Simulation summary

DFT-PBE gives Hf$_3$TiAl$_2$C$_2$ (hafnium titanium aluminum carbide) [No. 187] (remark: doubtful: it includes the strain energy of another functional's geometry) an energy relative to the P3m1 order of -0.022 meV/atom.